First-principles data

At the B3LYP level, Ba6BiB3S12 (P21/c) (on the r2SCAN+rVV10 structure) (remark: it relaxed far from the starting structure) shows a calculated minimum direct band gap of 3.91 eV. At the B3LYP level, chalcopyrite copper indium disulfide (I4̄2d) shows a calculated minimum direct band gap of 1.41 eV. In the lab, it shows a band gap of 1.5 eV (chalcopyrite, 298 K).